Calculations on La₃Rh₄Ge₄ (space group Immm) (+1.5% (001) biaxial strain) with DFT-PBEsol yield an average volume per atom of 20 Å^3/atom.

With DFT-HSE06, we obtain for Sr₂C₃ (space group Pnnm) an average volume per atom of 20 Å^3/atom.